Q: What does r2SCAN give for a Ga dangling bond (backed by two As and one O) near the interface of Al2O3 on cation-terminated In0.5Ga0.5As(001) (0.5 Å into the In0.5Ga0.5As from interface 1, the upper cation-terminated (001) face of In0.5Ga0.5As against Al2O3, total charge 0, reaction: Ga• + HF → Ga-F + H) (remark: one path at one site in one model; the released atom ends up bonded, not free; an end point may not be fully relaxed; the path dips below its start; the reactants have a lower arrangement; not checked against measurements)?
A: The IS energy referenced to the separated reactants, neutral dangling bond and gas-phase HF is -0.43 eV.